Calculated properties

A Ga atom (with a share of the trapped electrons; neighbours O at 1.86, 1.89 and 1.92 Å; nearest metal Zn at 2.69 Å; 1.62 Å from the defect) at an O vacancy (charge 0; the missing O was bonded to 1 Ga and 3 Zn; nearest metals Ga at 1.6 Å, Zn at 1.8 Å, Zn at 1.8 Å, Zn at 3.1 Å and Ga at 3.4 Å) in amorphous InGaZnO4 (cooled at 3 K/ps) was studied in LAK on r2SCAN geometries (remark: such values missed their lab check; a learned potential made the glass; the sign means little, as η is near 1), where its ⁷¹Ga quadrupole coupling C_Q (eQV_zz/h) equals -16.3 MHz and its EFG tensor asymmetry equals 0.85.